Computed values

formula, space group, system, functional, remark, result
hafnium chloride (HfCl4), P2/c, -, optB88-vdW//rev-vdW-DF2, has imaginary modes; on a k-mesh that can miss the band edges, computed electronic band gap 3.9 eV
P substitutionals on Si sites at the (113) TB in C54 TiSi2, -, "1.4 solute atoms per square nanometre, a-axis shortest, c-axis longest", LAK + Landauer transport, the same calculation in r2SCAN missed its lab check on pure metals' clean boundaries; may not be converged, ΔRA relative to the clean boundary 0.12 fΩ m²; areal resistance 1.78 fΩ m²; electron reflection coefficient R (mean) 51.9 %; specific Landauer conductance (per unit area) 0.2912 ×10¹⁵ S/m²
the reaction SiHF2* → SiHF* + F* on Rh(211), -, -, harmonic transition-state theory on rev-vdW-DF2, "this method missed its lab check on barriers; only an estimate, as no saddle converged; further bonds break past the saddle", "base-10 logarithm of the forward reaction rate constant in s⁻¹ at 200 °C 5.3; base-10 logarithm of the forward reaction rate constant in s⁻¹ at 300 °C 6.6; base-10 logarithm of the forward reaction rate constant in s⁻¹ at 400 °C 7.5; log₁₀(k_−1/s⁻¹), reverse step, per site with θ = 1 for each reacting adsorbate, T = 300 °C 6.1"
one Mg atom on free-standing graphene with a Stone-Wales defect, -, -, rev-vdW-DF2 on r2SCAN+rVV10 geometries, not checked against measurements, trans-sheet penetration energy barrier measured from the as-landed position 5.01 eV
gaseous V(SH)3, -, name: tris(sulfanyl)vanadium, r2SCAN-D4//ωB97X-D3(BJ), not checked against measurements, ionisation energy (vertical) 8.35 eV; AIE 7.94 eV; VEA 1.75 eV; AEA 2.14 eV; VDE of the anion 2.56 eV
β-Ga2O3, -, "O_i–Si_Ga pair, charge 0, spin 1/2, on the Ga site with 4 O at a mean 1.84 Å, about C1 symmetry, nucleus: Ga with 6 O at 1.93 to 2.12 Å, 2.6 Å from the atom with the most spin", r2SCAN on HSE06 geometries, this charge is never the stable one; the isotropic part lacks core polarization; in a test radical the isotropic part was over 25% off the all-electron value, ⁶⁹Ga isotropic hyperfine coupling -19.8 MHz; dipolar hyperfine coupling T(⁶⁹Ga) (A∥ = A_iso + 2T) -0.51 MHz
"hydroxyl-terminated monoclinic-phase HfO2(001) carrying 7.6 bridging OH groups per nm², after 3.8 OH groups per nm² were each replaced by one F", -, lateral cell area of 1.05 nm², r2SCAN+rVV10, -, "shift of the vacuum level from the unmodified surface, relative to the potential deep in the slab 0.78 eV"
SH adsorption complex on clean Cu(111), -, "not dissociated, surface concentration 1.14E14 cm-2", vdW-DF2, the same calculation in r2SCAN+rVV10 missed its lab check, ΔE_ads (negative means binding) -2.15 eV
aqueous [ZnF3(OH)]²⁻, -, "tetrahedral, singlet", B3LYP-D4/C-PCM with no outer waters, -, O-H bond distance (most positive H) 0.968 Å; zero point energy E_ZP 41.0 kJ mol⁻¹; co-ordination number of the zinc centre 4
gas-phase dissociative ionization e⁻ + Mo(CO)5(PMe3) → Mo(CO)5⁺ + PMe3 + 2 e⁻, -, -, B2GP-PLYP-D3(BJ)//ωB97X-D3(BJ), not checked against measurements, thermochemical threshold at 0 K 10.66 eV
Si substituting on the W site at the (211) twin interface in C11b-type WSi2, -, areal concentration: one antisite defect in every 0.85 nm², PBEsol, not checked against measurements, "ΔW_sep per antisite atom (Rice-Wang, negative for embrittlement), antisite atom in its lowest-energy site on either fracture surface -2.33 eV"
"one Rh atom on free-standing monolayer 1H-MoSe2 with two Se vacancies, one in each face and as close as they can be", -, -, r2SCAN+rVV10, this method missed its lab check; the saddle is unconfirmed, penetration transition-state energy vs. free atom -3.17 eV; ΔE_TS for passing through the sheet (ref. bulk Rh) 2.62 eV; energy at the through-sheet saddle point with respect to an adatom on the defect-free sheet -0.47 eV
SnO2 (P42/mnm) with W on 4.17% of the Sn sites (1.1×10²¹ cm⁻³), -, "periodic array of neutral dopants, at the undoped r2SCAN lattice, no spin-orbit coupling", LAK on r2SCAN geometries, "not checked against measurements; dopant states pin the Fermi level, so the carrier count is an estimate", total moment μ_tot per dopant 1.3 μB; W magnetic moment 1.03 μB; spin moment on the atoms adjacent to W -0.04 μB
"In-Ga-Zn oxide (amorphous, 4:2:3 metal atomic ratio)", -, "In atom (bonded to 4 O at 2.03 to 2.07 Å), pristine, quenched model 6", HSE06 on r2SCAN geometries, "such values missed their lab check, which had only other elements; a learned potential made the glass", ¹¹⁵In quadrupolar coupling constant C_Q 55 MHz
rutile TiO2 with 1 Gd for Ti and 1 interstitial H in 8 formula units, -, "lowest arrangement found, stress-free, space group P1, the ideal rutile cell's axes a ≤ b", LDA, the same calculation in PBEsol on the r2SCAN+rVV10 structure missed its lab check, high-frequency dielectric constant along a 6.38; high-frequency relative permittivity ε_∞ in the b direction 6.37; clamped-ion dielectric constant in the c direction 7.15
two-atom system of uncharged Ca and Ge in free space, -, "lowest state identified, atoms colliding head-on, vs. initial relative kinetic energy", scalar-relativistic Hartree-Fock, not checked against measurements, minimum internuclear distance at a collision energy of 1000 eV 0.526 Å; minimum internuclear distance at a collision energy of 3000 eV 0.3577 Å
(0001)-oriented β-Si3N4 with surface concentrations of 6.0 × 10¹⁴ NH2/cm² and 6.0 × 10¹⁴ NH/cm², -, "Si atom (in Cl5Si2; bonded to 3 Cl and Si) of the adsorbed product of the step N-H* + Si2Cl6 → N-Si(SiCl3)Cl2* + HCl (SiCl3 = trichlorosilyl), adsorption density 0.67 nm⁻²", HSE06 ΔSCF on r2SCAN+rVV10 geometries, "its lab check passed, but had no case like this; the product may have lower forms", "Si 2p3/2 BE (vs. E_vac of the adsorbate-free surface, one-point calibration to experiment) 107.54 eV; silicon 2p3/2 core-electron binding energy shift (ΔCEBE) from the same level in the substrate 2.86 eV"
"H adsorbed on clean Ge(100)-p(2×2) with tilted dimers, 3.1 atoms/nm²", -, "removal of one surface atom as GeH(g), lateral cell area of 1.28 nm²", r2SCAN+rVV10, not checked against measurements; an upper bound, "E_rem, lowest value among the sites found, any ligands sourced from the surface 5.37 eV"
"In-Ga-Zn oxide (amorphous, 1:3:6 metal atomic ratio)", -, "O atom (bonded to 1 Ga and 3 Zn; 3.28 Å from the defect) at interstitial H (charge -1; as a hydroxyl; nearest metals Ga at 2.3 Å, Zn at 2.4 Å, Zn at 2.7 Å, Zn at 2.8 Å and In at 3.0 Å)", r²SCAN, "such values missed their lab check; a learned potential made the glass; metals trap two of the electrons, and in HSE06 such forms are almost never as stable as charge +1", ¹⁷O C_Q -1.45 MHz; asymmetry parameter η of the electric field gradient tensor 0.89
amorphous gallium zinc oxide with an atomic Ga:Zn ratio of 1:1, -, "O atom (bonded to 2 Ga and 1 Zn; 3.82 Å from the defect) at interstitial H (charge -1; as a hydroxyl; nearest metals Zn at 2.3 Å, Ga at 2.3 Å, Ga at 2.5 Å, Ga at 3.2 Å and Zn at 3.3 Å)", r²SCAN, "not checked against measurements; a learned potential made the glass; it may ionize in a larger cell; metals trap two of the electrons, and in HSE06 such forms are almost never as stable as charge +1; includes a lasting rearrangement of the glass; without the cell's charged background, about 0.2 eV higher per unit of positive charge; with the core hole its sign may differ", "O 1s binding energy shift in the initial-state approximation, relative to the O mean in the pristine film -0.29 eV; defect-induced initial-state shift in the O 1s binding energy of the same atom -0.37 eV"
the gas-phase reaction Rh(acac)3 → Rh(acac)2(CH3) + CH3C(O)CHCO, -, acac: acetylacetonate, optB88-vdW//PBE0-D3(BJ), "the same calculation in ωB97M-V missed its lab check on main-group barriers; a bond opens before this saddle, over an unknown barrier", activation enthalpy at 298 K (one step) 211.6 kJ mol⁻¹
gaseous [AlMe2Cl]2, -, name: chlorodimethylaluminium dimer, r2SCAN-D4//ωB97X-D3(BJ), -, AIE 8.62 eV
O_i in a-In-Ga-Zn-O (In:Ga:Zn = 2:1:2), -, "site of a peroxide dumbbell at defect charge 0, one O lying 2.05 Å from Ga and 2.24 Å from In, its partner 1.91 Å from Ga and 2.21 Å from In, Fermi level at E_C, half of one O2 molecule as reference", HSE06, "a learned potential made the glass; not checked against measurements, and a related check on crystals missed; a single hole may be bound too weakly; one site in one model", "defect formation energy, q = -1 0.58 eV"
"1H-MoSe2 monolayer, free-standing, with one top-side Se point vacancy and one Y atom", -, "as adsorbed, incident from above", r2SCAN+rVV10, this method missed its lab check, height above the mid-plane of the sheet 2.25 Å